Calculated properties

rev-vdW-DF2 run on cyclo[C(CC)CHCHCCHCH] surface species on ruthenium (10-11) (remark: this method missed its lab check) finished: formation energy referenced to gas-phase CH4 and H2 = 7.25 eV
r2SCAN-D4//ωB97X-D3(BJ) run on the gas-phase dissociative ionization e⁻ + CCl2Br2 → CCl2Br + Br⁺ + 2 e⁻ finished: thermodynamic energy threshold E_thr at 0 K = 13.90 eV